xenon (Xe) (P63/mmc, no. 194), at a pressure of 6 GPa; GLLB-SC; mean electron effective mass: 0.49 m_e
Mg2C3 (Pnnm); HSE06 hybrid DFT; mean electron effective mass: 0.44 m_e
Ba3As2S8 (P-3m1, no. 164), (0001) plane strained biaxially by +1.5%; HLE16; mean electron effective mass: 0.59 m_e
MgHgZnTe3 (Imm2, no. 44); GGA-PBEsol; mean electron effective mass: 0.07 m_e
CCl3F (Pnma, no. 62), at a pressure of 6 GPa; rVV10 (remark: doubtful); mean electron effective mass: 2.62 m_e
As4Te3S3 (Cm, no. 8), (001) plane strained biaxially by +2.4%; r2SCAN+D4 (remark: doubtful); mean electron effective mass: 0.28 m_e
C6H14N2Te10 (P-1, no. 2), -1.6% strain applied along the [100] axis; rVV10; mean electron effective mass: 0.49 m_e
C16H22Br6F2N2Sn (P-1, no. 2); r2SCAN+D3(BJ); mean electron effective mass: 2.57 m_e
C4H10F4PbS2 (P21/c, no. 14); r2SCAN+rVV10+SOC (remark: doubtful: the result may have an error that comes from the set-up or the analysis); mean electron effective mass: 5.13 m_e
zirconium disulfide (ZrS2) (P63mc, no. 186), (0001) biaxial strain, ε∥ = +1%, ε⊥ = 0; SCAN+rVV10; mean electron effective mass: 0.77 m_e
ZrTiGe2O8 (I-4), +2.4% biaxial strain in the (001) plane; TM (remark: doubtful); mean electron effective mass: 7.62 m_e
Ba2AgLiTe2F2 (P-4m2, no. 115); HLE16; mean electron effective mass: 0.46 m_e
cesium hexabromotantalate(V) (CsTaBr6) (C2/m, no. 12); r2SCAN meta-GGA (remark: doubtful); mean electron effective mass: 1.46 m_e
Zn4TaNbO9 (P3c1, no. 158); GGA-PBEsol; mean electron effective mass: 0.57 m_e
C14H4S12 (P-1, no. 2), (010) plane strained biaxially by +1.2%; HSE06+D3(BJ); mean electron effective mass: 2.60 m_e
C10H14O4Pt (P-1, no. 2); HSE06+D3 (remark: doubtful); mean electron effective mass: 2.55 m_e